Compound  Symmetry  System  Theory  Frequency below which heat is carried in 100 nm grains (50%) [cm-1]  Frequency below which heat is carried in 100 nm grains (90%) [cm-1]
FeInF6  R-3  absolute temperature 300 K  r2SCAN+U  65  251
RhTe6Br3  R-3c  absolute temperature 300 K  r2SCAN+rVV10  41  111
AgCoS2  P63/mmc  absolute temperature 300 K  r2SCAN  133  256
CoSiF6  R-3  absolute temperature 600 K  r2SCAN+U  72  401
MnPtS4  C2/m  at 300 K  r2SCAN+rVV10  91  163
ordered Hf0.5Ti0.5S3  Pm  absolute temperature 300 K  r2SCAN+rVV10  75  167
GaTaO4  C2/m  absolute temperature 300 K  r2SCAN  80  269
La4CuO7  C2/m  at 300 K  r2SCAN  71  264
BaPdTeO6  P312  absolute temperature 300 K  r2SCAN  87  279
ZnAlBS4  I-4  at 600 K  r2SCAN  69  142
ordered BeTe0.5S0.5  I-42d  absolute temperature 300 K  r2SCAN  87  222
SrMn2F6  P-31m  absolute temperature 300 K  r2SCAN+U  59  174